Calculated properties

With HSE, we obtain for Cu4Zn2Si2Se5S3 in #1 a mean interatomic distance between selenium and its 4 nearest neighbouring atoms of 2.416 Å.